## Rb3NbO8 (I-42m), -1.5% biaxial strain in the (100) plane, other dimensions held
revTPSS results
mean electron mass: 2.21 m_e

## příbramite (CuSbSe2) (Pnma), +1.2% biaxial strain in the (010) plane
PBE+D3(BJ) results
calculated band gap: 0.6 eV
experimental value: unstrained CuSbSe2 (Pnma): band gap 1.09 eV (approximate value)

## β-tridymite SiO2 (P63/mmc), +2.4% uniaxial deformation along [11-20]
DFT (r2SCAN) results
remark: doubtful
hole mass (harmonic mean over directions): 1.565 m_e

## MgBeZn2S4 (R3m), +2.4% strain along the [1-100] axis, no transverse cell relaxation
DFT (PBEsol) results
hole mass (harmonic mean over directions): 0.511 m_e

## Ba2TiZrO6 (P4/mmm)
DFT (r2SCAN) results
calculated smallest direct gap: 2.400 eV

## Pt2Ni2GeSi3 (Pm)
PET-OMat-S (machine-learned potential) results
shear modulus (Hill average): 62.41 GPa
Young's modulus (Hill average): 165.4 GPa

## GaAlBN3 (P3m1)
DFT (r2SCAN) results
mean electron mass: 0.40 m_e

## V4CN3 (Pm-3m)
PET-OMat-S (machine-learned potential) results
bulk modulus: 303 GPa

## CdTiO2S (P4/mmm)
DFT-LDA results
density of states within about 0.2 eV of the Fermi level: 0.136 states/eV per atom

## WRe3 (P4/mmm)
DFT (PBEsol) results
remark: doubtful
mean Fermi velocity: 6.396 10⁵ m/s

## ScZnTlC2 (P-4m2), under an applied pressure of 10 GPa
LAK results
remark: doubtful
density of states within about 0.2 eV of the Fermi level: 0.061 states/eV per atom

## 1:2 ordered perovskite Ba3MgNb2O9, under an applied pressure of 5 GPa
DFT (r2SCAN) results
lattice constant a: 5.720 Å
lattice constant c: 7.020 Å
density: 6.396 g/cm³
mean distance to the nearest neighbour: 2.148 Å
shortest distance from O to its first shell of neighbours: 1.917 Å
longest distance from O to its first shell of neighbours: 2.081 Å
experimental value: Ba3MgNb2O9 (hexagonal perovskite, P-3m1) at ambient pressure: a = 5.776, c = 7.089 Å (ceramic, 298 K); Ba3MgNb2O9 (perovskite, P-3m1) at ambient pressure: density 6.211 g/cm³ (theoretical density from lattice constants)

## Ni3Al4 (C2/m), +0.75% shear strain between [001] and [010]
vdW-DF-cx results
calculated band gap: 0.0 eV

## SiSbI (P3m1)
DFT-LDA results
energy of formation: -0.1 eV/atom

## Mn2CdZnO4 (P4/mmm)
DFT-LDA results
remark: not the ground state
density of states within about 0.2 eV of the Fermi level: 0.217 states/eV per atom
spin polarisation near the Fermi level: 49.08 %
largest spin moment on one atom: 4.317 μB

## ordered Hg0.5Zn0.5Se (P3m1)
DFT (PBEsol) results
lowest optical phonon at the zone centre (negative if imaginary): 28.29 cm⁻¹